Crystal  Symmetry  System  Method  Heat of solution of Bi [eV]  Heat of solution of Bi at saturation [eV]  Change of volume by one atom of Bi [Å³]
V2Nb2C3  No. 12  dilute Bi dopant  r²SCAN  6.31  6.31  8.1